{"formula": "Hf2TaNbGe2", "sg": "Immm", "case": "+4.5% shear strain between [001] and [010]", "xc": "r2SCAN", "mean distance to the closest neighbouring atom [Å]": 2.747, "min. Ta–1NN distance [Å]": 2.724, "distance from tantalum to the furthest atom in its first coordination sphere [Å]": 2.775}
{"formula": "chalcopyrite silver indium disulfide", "case": "+1.5% shear strain between [100] and [001]", "xc": "HSE06", "mean distance to the closest neighbouring atom [Å]": 2.500, "min. Ag–1NN distance [Å]": 2.576, "distance from silver to the furthest atom in its first coordination sphere [Å]": 2.585}
{"formula": "TiPt5P", "sg": "P4/mmm", "case": "+1.5% shear strain between [110] and [001]", "xc": "r2SCAN", "mean distance to the closest neighbouring atom [Å]": 2.534, "min. Pt–1NN distance [Å]": 2.438, "distance from platinum to the furthest atom in its first coordination sphere [Å]": 2.800}
{"formula": "Mg2Zn3S3Te2", "sg": "R3m", "case": "+2% uniaxial strain along [1-100], other dimensions held", "xc": "HSE06", "mean distance to the closest neighbouring atom [Å]": 2.458, "min. Mg–1NN distance [Å]": 2.479, "distance from magnesium to the furthest atom in its first coordination sphere [Å]": 2.505}